First-principles data

LiTiPtGa (space group P42/mmc)
functional: DFT-r2SCAN
V/N: 14.5 Å³/atom

BaRh2S6 (space group P-31m)
functional: DFT-PBEsol
V/N: 20.3 Å³/atom

Ni4Co3 (space group I4/mmm), +0.8% strain applied along the [001] axis
functional: PET-OMat-S (machine-learned potential)
V/N: 10.8 Å³/atom

Ti2PtCuAl2 (space group P-6m2), -2.4% uniaxial strain along [1-100]
functional: DFT-PBEsol
V/N: 14.6 Å³/atom

AgPt5Si (space group P4/mmm)
functional: DFT-HSE06
V/N: 15.6 Å³/atom

FeRu2 (space group I4/mmm)
functional: WC
V/N: 12.6 Å³/atom

SnAgAu2 (space group R3m)
functional: HSE12+SOC
V/N: 21.2 Å³/atom

ScSb3Se4Te2 (space group Cm)
functional: HSE06+D3
V/N: 29.1 Å³/atom

Mg5ZnSe5Te (space group P3)
functional: DFT-r2SCAN
V/N: 26.7 Å³/atom

Ba4PI5 (space group Immm)
functional: PET-OMAD-S (machine-learned potential)
V/N: 44.3 Å³/atom

Co4V3Si (space group Pmmm)
functional: DFT-r2SCAN
V/N: 11.6 Å³/atom

Sb4Te2S (space group R-3m)
functional: HSE06+D3(BJ)
V/N: 27.9 Å³/atom